First-principles data

tetragonal Zr3GeO8 in I-42m, at 1.5 GPa by hybrid DFT (HSE06) -> relative change in volume ΔV/V0 -0.672 %
rhombohedral ZnSnPb5Se7 in R3m, at 6 GPa by DFT (r2SCAN) -> relative change in volume ΔV/V0 -9.729 %
tetragonal Zn2SiO4 in I-42d, at 7.5 GPa by hybrid DFT (HSE06) -> relative change in volume ΔV/V0 -4.492 %
rhombohedral VAuS2 in R-3m, at 5 GPa by DFT (r2SCAN) -> relative change in volume ΔV/V0 -4.775 %
rhombohedral Ge2S3H2 in R-3, at 4.5 GPa by HSE06+D3 -> relative change in volume ΔV/V0 -20.65 %
rhombohedral ZnCd3S4 in R-3m, at 12 GPa by DFT (r2SCAN) -> relative change in volume ΔV/V0 -10.28 %
rhombohedral Nb4Ti3N7 in R-3m, at 6 GPa by DFT (r2SCAN) -> relative change in volume ΔV/V0 -1.849 %
rhombohedral ZnPbTe2 in R-3m, at 1.5 GPa by DFT (r2SCAN) -> relative change in volume ΔV/V0 -2.751 %
hexagonal PbTlGeO3F in P-6m2, at 15 GPa by hybrid DFT (HSE06) -> relative change in volume ΔV/V0 -19.09 %
trigonal Rh2SrBa3O9 in P-3m1, at 3 GPa by DFT (r2SCAN) -> relative change in volume ΔV/V0 -3.074 %
rhombohedral AlAu6 in R-3, at 10 GPa by DFT (r2SCAN) -> relative change in volume ΔV/V0 -6.396 %
PdCu in R-3m, at 9 GPa by DFT (r2SCAN) -> relative change in volume ΔV/V0 -4.502 %
rhombohedral Ge3AsO4F3 in R3, at 2 GPa by DFT (r2SCAN) -> relative change in volume ΔV/V0 -10.14 %
tetragonal Cd2OSe in I-42d, at 2 GPa by hybrid DFT (HSE06) -> relative change in volume ΔV/V0 -2.527 %
hexagonal W2N3, at 6 GPa by r²SCAN+D3(BJ) -> relative change in volume ΔV/V0 -4.705 %
trigonal Sn2Ni2Pd7Sb in P-3m1, at 12 GPa by DFT (r2SCAN) -> relative change in volume ΔV/V0 -5.917 %